{"formula": "Li2O", "sg": "Fm-3m", "case": "(110) surface, 8.1 Å film", "xc": "GGA-PBEsol", "surface energy [J/m²]": 1.03}
{"formula": "Mo3Cr", "sg": "P4/mmm", "case": "(110) surface, 4.3 Å film", "xc": "vdW-DF3-opt2", "remark": "doubtful", "density of states within about 0.2 eV of the Fermi level [states/eV per atom]": 1.184}
{"formula": "HfPdSi", "sg": "P21/m", "xc": "HSE", "remark": "doubtful: it includes the strain energy of another functional's geometry", "formation energy [eV per atom]": -1.08}
{"formula": "YSc₂PtGa₃Ge₂", "sg": "Amm2, #38", "xc": "GGA-PBEsol", "elastic Debye temperature [K]": 314.9}
{"formula": "TaPt₂", "sg": "I4/mmm, #139", "case": "(110)-oriented surface, 9.5 Å film", "xc": "GGA-PBEsol", "surface energy [J/m²]": 2.04}
{"formula": "SrCa₂LaNi", "sg": "P4/mmm, #123", "case": "neutral V(Ni), 30-atom cell, from the pure elements", "xc": "rev-vdW-DF2", "remark": "doubtful: it includes the strain energy of another functional's geometry", "formation energy [eV]": 0.77}
{"formula": "tetragonal double perovskite Ba₂HoTaO₆", "xc": "SOGGA", "largest spin moment on one atom [μB]": 3.831}
{"formula": "ZnYInGeN₄", "sg": "C2, #5", "xc": "LDA", "remark": "doubtful: it includes the strain energy of another functional's geometry", "energy of mixing from ZnY2GeN4 and ZnIn2GeN4 in the I-42m structure [meV/atom]": -13.60}
{"formula": "Sc₂FeSi₂", "sg": "C2/m, #12", "case": "(010)-oriented surface, 7.9 Å film", "xc": "GGA-PBEsol", "net magnetic moment [μB per atom]": 0.15}
{"formula": "Mg₂SnGeN₄", "sg": "Pmn2₁, #31", "case": "Si(Sn), 1 in 4", "xc": "LDA", "remark": "doubtful: it includes the strain energy of another functional's geometry", "substitution energy [eV]": -2.79}
{"formula": "NbPo₂H", "sg": "R3m, #160", "case": "freestanding sheet, 3 layers", "xc": "HISS", "electron affinity [eV]": 3.36}
{"formula": "Ba₂ThCu₂Se₅", "sg": "C2/m, #12", "case": "neutral Cu(Se) (site 1 of 3), 30-atom cell", "xc": "GGA-PBEsol", "remark": "doubtful", "net spin moment of the cell [μB]": 0.493, "largest spin moment on one atom [μB]": 0.049}
{"formula": "K₅F₄Cl", "sg": "R3̄m, #166", "case": "Ba(K) (site 2 of 3), 1 in 15", "xc": "r2SCAN-L", "calculated widest gap near the Fermi level [eV]": 4.999, "calculated gap between filled and empty levels [eV]": 0.000}
{"formula": "ScFeC₂", "sg": "P4/nmm, #129", "xc": "GAM", "density of states within about 0.4 eV of the Fermi level [states/eV per atom]": 0.472, "spin polarisation near the Fermi level [%]": -49.56, "largest spin moment on one atom [μB]": 1.324}
{"formula": "AcFBrI", "sg": "R3m", "xc": "HSE06+D3(BJ)", "remark": "doubtful", "hole mass (harmonic mean over directions) [m_e]": 0.939}
{"formula": "GaBNP", "sg": "P3m1", "case": "(11-20) surface, 7.9 Å film", "xc": "r2SCAN+D4", "calculated band gap [eV]": 1.59}
{"formula": "Ta₃Nb₄Co₆", "sg": "R3̄m, #166", "case": "(101̄1)-oriented surface, 8.4 Å film", "xc": "HSE", "density of states within about 0.2 eV of the Fermi level [states/eV per atom]": 0.779}
{"formula": "BaPd₂Au", "sg": "R3̄m, #166", "xc": "LDA", "density of states within about 0.2 eV of the Fermi level [states/eV per atom]": 0.359, "mean Fermi velocity [10⁵ m/s]": 7.736}
{"formula": "Sc₃RhAl₃Si₂", "sg": "P6̄2m, #189", "xc": "r2SCAN-L", "density of states within about 0.4 eV of the Fermi level [states/eV per atom]": 0.354}
{"formula": "Cd₃Hg₂S₄Te", "sg": "Imm2, #44", "xc": "r²SCAN", "calculated smallest direct gap [eV]": 0.271}
{"formula": "LaScPd₂Ga₂", "sg": "P3̄m1, #164", "case": "(101̄0)-oriented surface, 15.4 Å film", "xc": "mBEEF", "work function [eV]": 4.29}
{"formula": "Sr₅CaO₆", "sg": "C2/m, #12", "case": "P(O) (site 2 of 2), 1 in 24", "xc": "DD-RSH-CAM", "remark": "doubtful", "calculated widest gap near the Fermi level [eV]": 2.719}
{"formula": "ordered Ta₂.₅Nb₁.₅N₃", "sg": "C2/m, #12", "xc": "HSE", "calculated band gap [eV]": 0.00}
{"formula": "Ca₂Ni₃GaSi₄", "sg": "P4̄m2, #115", "case": "Hf(Ca), 1 in 8", "xc": "r²SCAN", "lattice constant a [Å]": 3.926, "lattice constant c [Å]": 9.903, "mean distance from the doped site to its 16 nearest neighbours [Å]": 3.039, "change in volume per atom [%]": -1.596}